Compound & Space group & Case & Functional & Remark & Result \\
\hline
dissociative electron ionisation of an isolated Mo(CO)3(NH3) molecule into Mo(CO)3⁺, neutral NH3 and 2 outgoing electrons & - & - & ωB97M-V//ωB97X-D3(BJ) & not checked against measurements; far from the other functionals & thermochemical threshold Eth(0 K) 8.96 eV \\
α-trisilicon tetranitride & - & substitutional aluminum impurity at the silicon site, 6c Wyckoff site, 4 N neighbors, mean distance 1.73 Å & r2SCAN meta-GGA & - & aluminum Bader net charge at a total defect charge of -1 2.53 e \\
m-HfO2(-111) (clean) & - & reaction SiMe3(NMe2) → SiMe3* + NMe2* (dissociative adsorption), surface cell area 1.31 nm² & rev-vdW-DF2//r2SCAN+rVV10 & r2SCAN+rVV10 missed its lab check on barriers & activation energy from the adsorbed state 0.51 eV; relative energy of the transition state (zero = separated reactants) -0.63 eV; reverse barrier height Eb,rev 0.51 eV; overall energy barrier (largest rise from any state to a later one) 0.51 eV \\
aqueous conversion of [ZrCl(H2O)7]³⁺ (dodecahedral, singlet) to [ZrCl(H2O)8]³⁺ (tricapped trigonal prismatic, singlet) & - & stoichiometry completed with H₂O(l) & r2SCAN-D4/SMD//B3LYP-D4 with no outer waters & not checked against measurements & standard free energy change ΔG° at 25 °C 20.9 kJ mol⁻¹ \\
α-cristobalite SiO2 (101) with silanol number αOH = 4.9 nm⁻² (single silanols) & - & surface Si atom (bonded to 3 O, and to O of the adsorbate; 1.4 Å below the adsorbate-free surface's top heavy atom) beside reacted atomic O (turned into HO2 (with OH from the slab, on Si)), adsorbed at a surface density of 0.61 × 10¹⁴ per cm² & HSE06 ΔSCF on r2SCAN+rVV10 geometries & its lab check passed, but had no case like this; other products may be lower & Si 2p3/2 binding energy (referenced to the vacuum level of the adsorbate-free surface, calibrated to one measured line) 108.72 eV; binding energy offset of the silicon 2p3/2 photoemission peak from the substrate's own peak 0.03 eV \\
amorphous InGaZnO4 cooled from the melt at 270 K/ps & - & Ga atom (bonded to 4 O; 3.79 Å from the defect) at interstitial H (charge -1; as H on metal; nearest metals In at 1.9 Å, In at 1.9 Å, Zn at 2.9 Å, Ga at 3.1 Å and Zn at 3.7 Å) & r2SCAN meta-GGA & not checked against measurements; a learned potential made the glass; usually not the lowest form at this charge; without the cell's charged background, about 0.2 eV higher per unit of positive charge; with the core hole its sign may differ & Ga 1s BE shift (initial state only) vs. mean Ga BE of the defect-free film -0.19 eV; initial-state contribution to the Ga 1s binding energy shift, referenced to the same atom with no defect present -0.10 eV \\
isolated neutral F–Ni diatomic system & - & lowest-lying electronic state obtained & scalar-relativistic r2SCAN & - & energy of the highest occupied orbital at an internuclear distance of 0.9 Å -5.28 eV; energy of the highest occupied orbital at an internuclear distance of 1 Å -5.24 eV; energy of the highest occupied orbital at an internuclear distance of 1.1 Å -5.19 eV; energy of the highest occupied orbital at an internuclear distance of 1.2 Å -5.19 eV; energy of the highest occupied orbital at an internuclear distance of 1.3 Å -5.22 eV; energy of the highest occupied orbital at an internuclear distance of 1.4 Å -5.20 eV \\
a shorted capacitor of wurtzite Al0.67Sc0.33N (0001) between Al(111) electrodes & - & 8 cation planes thick, ordered alloy with zigzag chains of the rarer cation, fcc Al strained to fit the film, abrupt single-domain model, with 1/3 N removed for each outermost cation at its top interface, polarized toward the top interface, planes counted from the interface that the polarization points away from & r2SCAN+rVV10 & not checked against measurements; an electrode reconstructed & layer-resolved density of states at EF for cation layer 7 0.033 per eV per cation; layer-resolved density of states at EF for cation layer 8 0.13 per eV per cation \\
the gas-phase reaction Sn(vinyl)4 → SnH(vinyl)3 + C2H2 & - & - & CCSD(T)//PBE0-D3(BJ) & not checked against measurements & enthalpy of activation at 298 K (one step) 337.4 kJ mol⁻¹ \\
surface reaction WO2_ads → WO_ads + O_ads on single-crystal W(110) & - & - & r2SCAN+rVV10//rev-vdW-DF2 & this method puts whole depositions too far uphill & reaction energy with each species adsorbed separately 0.16 eV \\
Mo (110), bare & - & reaction MoO2Cl2 → MoO2Cl* + Cl* at a full inhibitor layer of trichloro(propyl)silane (bound by Si(nPr)Cl3 → SiC3H7* + 3 Cl*; 2.0 per nm²), 1.54 nm² surface unit cell & r2SCAN+rVV10 & not checked against measurements; the inhibitors move aside, over an unknown barrier; the top may be a constrained point on the way into the layer & ΔETS (vs. separated reactants) -0.51 eV \\
tetragonal KNbO3(001) thin film (space group P4mm) with iridium (001) top and bottom electrodes shorted together & - & 17 cation planes thick, ending in KO, fcc Ir strained to fit the film, abrupt single-domain model & RPBE on r2SCAN+rVV10 geometries & not checked against measurements; carriers spilled into the film in r2SCAN+rVV10, so barriers and fields reflect a pinned band edge, not the interface & E⊥ in the film (normal to the film plane, negative if opposing P) -1.5 MV/cm \\
4H-SiC(1-100)/SiO2 interface structure & - & mean line of the regular C atoms inside the 4H-SiC in a stack & r2SCAN ΔSCF on HSE06 geometries & one small model of the interface & C 1s core-electron binding energy (CEBE) from the 4H-SiC VBM, with one-line calibration to experiment 281.82 eV \\
pristine p(2×2)-reconstructed Si(100) with buckled dimers & - & O atom (in Cl2OW; bonded to W, and to Si of the surface) of reacted WOCl4 (split into Cl2OW (on Si) and 2 × Cl (on Si)), adsorbed at a surface density of 0.85 × 10¹⁴ per cm² & r2SCAN on r2SCAN+rVV10 geometries & other products may be lower; less sure, as electrons probably drifted into a level that the hole pulls down & final-state Bader charge of O, including the core-hole charge -0.81 e; number of electrons gained by the adsorbate on core-hole formation from Bader analysis, which overestimates the charge transfer 0.45 \\
gas-phase dissociative electron attachment e⁻ + Zr(NMe2)2(OH) → Zr(NMe2)(OH)⁻ + NMe2 & - & - & r2SCAN-D4//ωB97X-D3(BJ) & not checked against measurements & thermochemical threshold Eth(0 K) 3.44 eV \\
4H-SiC & P63mc & B on Si's site next to interstitial H, in its lowest form at each charge & HSE06 hybrid DFT & not checked against measurements & charge-state transition level (0/-1) referenced to the VBM 3.08 eV; pressure coefficient of ε(0/-1) − EV 6 meV/GPa; d(EC − ET)/dp, 0/-1 level -3 meV/GPa \\
SiO2 on Si(001) (model 3) & - & Si atom (bonded to 1 H at 1.59 Å and 3 Si at 2.31 to 2.33 Å; bonded to the added H; 7.4 Å into the Si from the interface) at interstitial H (charge +1; 8.3 Å into the Si from the interface) in a stack & HSE06 ΔSCF & atoms' shifts narrowly missed their lab check; one small model of the interface; the frozen core made Si's shifts 12% too large in test molecules & Si 2p binding energy minus its mean over interior atoms of the silicon without the defect 1.07 eV \\
c-boron nitride & - & substitutional antimony impurity at the boron site, 1 × 10²⁰ cm⁻³ defects in the +1 charge state, 1 unpaired electron each, excluding scattering by free carriers & HSE06 (partly with r2SCAN force constants) + T-matrix and Boltzmann transport & the same calculation in r2SCAN missed its lab check on dopants that give free carriers; the defect's scattering is probably a little low; leaves out scattering by the defect's spin or reorientation; from a small supercell, whose images affect the defect strongly & κL at 200 K 360 W m⁻¹ K⁻¹; κL at 400 K 267 W m⁻¹ K⁻¹; κL at 600 K 241 W m⁻¹ K⁻¹ \\
BN(a) → B(a) + N(a) dissociation step on the Si-terminated (112) facet of tetragonal WSi2 & - & - & optB88-vdW//rev-vdW-DF2 & the same calculation in rev-vdW-DF2 missed its lab check; the surface itself rearranges & transition-state energy relative to the adsorbed reactant 1.33 eV \\
reaction Ru(EtCp)(dmpd)* → Ru(dmpd)* + (EtCp)* on Ru(0001) precovered with 10.1 H per nm² & - & 1.59 nm² cell, dmpd: 2,4-dimethylpentadienyl & rev-vdW-DF2 & this method missed its lab check on clean surfaces' barriers; the layer rearranges into a higher form than its reference, and a lower one may exist; the search may have missed a lower arrangement of the layer; DFT didn't follow the whole path; the saddle is mainly another motion than the bond's breaking & transition-state energy relative to the adsorbed reactant 1.54 eV \\
oxygen-vacancy–hydrogen complex near the interface of an amorphous HfO2 film on amorphous In3GaZn2O8 & - & 2.9 Å deep in a-In3GaZn2O8, measured from interface 1 & HISS & one site in one model; the glass itself may hold the carrier; the passivant doesn't stay bonded at the defect; includes a wider rearrangement of the stack; its depth differs with its charge; the same calculation in HSE06 missed its lab check & (+3/+1) charge transition level above the VBM of amorphous In3GaZn2O8 2.92 eV \\
Sc-doped polar orthorhombic ZrO2 (Pca2₁) with Sc on 6.25% of cation sites and charge-compensating vacancies on 1.56% of O sites & - & 0% biaxially strained (001) film, disorder represented by a single Zr30Sc2O63 SQS, concerted polarization flip, polar and spacer layers exchanging roles & r2SCAN+rVV10 & not checked against measurements & switching barrier Eb 35.9 meV per formula unit; E_reversed − E_initial (dopants fixed in place) 12.4 meV per formula unit; spontaneous polarisation along c, taken as half the switched charge 49.2 μC cm⁻² \\
aqueous reaction between the HF2⁻ anion and Si(SiH3)2(OH)-H (a cluster analogue of silicon) that breaks the Si–H bond & - & associative attack at 1 molar etchant, with 3 more water molecules included explicitly & DLPNO-CCSD(T)/CBS//B3LYP-D4 plus ωB97M-V/SMD solvation & this method missed its lab check & complexation free energy at 25 °C (reactant complex minus separated reactants) 18.3 kJ mol⁻¹; Gibbs energy of activation Δ‡G for TS1 measured from the isolated reactants (formation of the Si-F bond, 25 °C) 58.5 kJ mol⁻¹; Gibbs free energy change for forming the intermediate adduct from the separated reactants at 25 °C 41.6 kJ mol⁻¹; ΔG_TS2 (Si-H breaking + H transfer, T = 25 °C, relative to the free reactants) 55.0 kJ mol⁻¹; Gibbs free energy change from the separated reactants to the product complex at 25 °C -59.6 kJ mol⁻¹ \\
the gas-phase dissociative electron attachment e⁻ + HNEtMe → NHEt + CH3⁻ & - & parent molecule: ethylmethylamine & r2SCAN-D4//ωB97X-D3(BJ) & not checked against measurements & thermochemical threshold Eth(0 K) 3.18 eV \\
SiGe (F-43m) at a substitutional In doping level of 8.7×10²⁰ cm⁻³ (Ge-site dopant fraction x = 3.7%) & - & ordered alloy, periodic dopants in charge state q = 0, undoped lattice parameters from r2SCAN, w/o SOC & HSE06 on r2SCAN geometries & not checked against measurements & shift caused by doping in the lowest of the levels split from the top of the valence band -0.603 eV; lowest-sublevel spectral weight of the split valence band edge Ev 16 %; doping-induced shift of the second-lowest sublevel of the split valence band edge 0.263 eV; share of the valence-band-edge spectral weight in the second-lowest split level 83 % \\
the gas-phase reaction Pd(hfac)2 + HF → PdF(hfac) + Hhfac & - & hfac: hexafluoroacetylacetonato & PBE0-D3(BJ) & not checked against measurements & reaction enthalpy change, ΔH_rxn (298 K) 173.2 kJ mol⁻¹; reaction entropy at 298 K and 1 bar 80 J/(mol K) \\
substitutional germanium impurity on a host site 0.7 Å below the stepped (211) face of iridium & - & - & rev-vdW-DF2 & this method missed its lab check on pure metals & formation energy of substitutional Ge on the Ir site (referenced to the elemental solids) -1.01 eV; energy of segregation from the corresponding site 4.6 Å deep to this site (negative if favorable) -1.63 eV \\
rutile tin(IV) oxide & - & substitutional aluminum impurity at the tin site, N_defect = 1e20 cm^-3, charge state -1, free-carrier scattering omitted & HSE06 (partly with r2SCAN force constants) + T-matrix and Boltzmann transport & the same calculation in r2SCAN missed its lab check on dopants that give free carriers; the defect's scattering is probably a little low & avg. phonon-defect relaxation rate 1/τ_def (f = 1.5 THz) 0.89 ns⁻¹; avg. phonon-defect relaxation rate 1/τ_def (f = 2 THz) 2.7 ns⁻¹; avg. phonon-defect relaxation rate 1/τ_def (f = 3 THz) 14 ns⁻¹; avg. phonon-defect relaxation rate 1/τ_def (f = 4 THz) 41 ns⁻¹; avg. phonon-defect relaxation rate 1/τ_def (f = 6 THz) 80 ns⁻¹; avg. phonon-defect relaxation rate 1/τ_def (f = 8 THz) 81 ns⁻¹ \\
amorphous Si2N2O surface with 1.7 NH2/nm², 3.4 OH/nm² and 3.4 NH/nm² & - & etch step (*O)SiF3 + HF(g) → *OH + SiF4(g) (HF breaking the last Si-O back bond; once the site has reacted with 2 HF; the site also has a dative bond to *NH2), at the Si that starts bonded to F at 1.64, F at 1.64, F at 1.67, N at 1.75 and O at 1.77 Å, whose 1.77 Å bond breaks, 1.18 nm² cell & HSE06-D3(BJ)//r2SCAN+rVV10 & not checked against measurements; its edge-sharing tetrahedra may be unusually reactive; one patch of a glass that a learned potential made; one site of one small amorphous model; other bonds change too; the reference surface relaxed to a lower form; the surface is metastable, as it has a lower form & net energy change from isolated reactants to isolated products -0.21 eV; energy change on forming the adsorbed products from the separated reactants -0.51 eV; E_des of the gaseous product 0.30 eV \\
amorphous oxide of Ga and Zn in the atomic ratio 2:1 & - & O vacancy (charge +1; the missing O was bonded to 3 Ga; nearest metals Ga at 1.6 Å, Ga at 1.9 Å, Ga at 2.2 Å, Zn at 3.4 Å and Ga at 3.5 Å) & r2SCAN meta-GGA & not checked against measurements; a learned potential made the glass; this form is never the stable one in HSE06 & rms EPR linewidth ΔB_rms (whole pattern, In, Ga and H hyperfine structure) 52.4 mT; overall ESR hyperfine broadening from In, Ga and H nuclei (standard deviation σ, single dominant nucleus excluded) 9.5 mT; normalized participation ratio of the spin density (~170-atom cell) 0.049 \\
gas-phase silyl group transfer between Zn(CH3)2 and SiH4 producing Zn(SiH3)(CH3) and CH4 & - & - & PW6B95-D3(BJ)//ωB97X-D3(BJ) & not checked against measurements & enthalpy change from reactants to products at 298 K -42.1 kJ mol⁻¹ \\
wurtzite GaN with Y on 25% of the cation sites & - & stress-free, one quasi-random Ga36Y12N48 cell & HSE06 hybrid DFT & not checked against measurements & electromechanical coupling coefficient k_t² 8.3 % \\